Simulation summary

formula, symmetry, system, functional, remark, result
ZrSi2-type HfGe2, -, -, PET-OMat-S (machine-learned potential), -, formation energy -0.48 eV per atom
AgBrCl, "Cm, #8", "sheet, 2 layers", DFT (r2SCAN), doubtful, work function Φ 6.53 eV
Pd4LaCa3, "P4/mmm, #123", "Y dopant on a Ca site (next to 6 Ca and 8 Pd), 1 in 12", HSEsol, -, electronic DOS in a window of about ±0.4 eV centered on the Fermi energy 0.317 states/eV per atom
Sc5SbTe4, "I4/m, #87", -, DFT-PBEsol, -, bulk elastic modulus 70 GPa
2H-TaSe2, P63/mmc, "Sn substituting for Se, 1 in 16", HSE03, "doubtful: the cells may differ in a second way, such as a distortion that only some of them made, so their differences needn't come from the stated change", electronic DOS in a window of about ±0.4 eV centered on the Fermi energy 0.464 states/eV per atom
Ge2Sn2Se3Te, Amm2, -, DFT (LDA), -, computed VBM–CBM gap 0.00 eV
Pd6ScMg, "P4/mmm, #123", -, HSEsol, -, volume 15.1 A^3/atom
NbB3, "C2/c, #15", "Ta dopant on a Nb site, 25% Ta", PBEsol+DMFT, -, maximum dynamically screened moment of a d shell in the paramagnetic state 0.073 μB; largest instantaneous d-shell magnetic moment 1.676 μB
Pt2Rh4Sc2B, "I4/mmm, #139", -, DFT (r2SCAN), -, length of lattice vector a 5.690 Å; lattice constant c 7.975 Å
Bi4AuPd2, "R-3m, #166", -, MACE-MPA-0 (machine-learned potential), -, formation energy -0.24 eV per atom
Al4PtSi, "R-3m, #166", "neutral antisite Al on the Si sublattice, 24-atom cell, from the pure elements", DFT (LDA), doubtful: it includes the strain energy of another functional's geometry, formation enthalpy 0.42 eV
PdNa2H6(111), "Fm-3m, #225", 8.3 Å film, hybrid DFT (HSE06), -, computed VBM–CBM gap 4.30 eV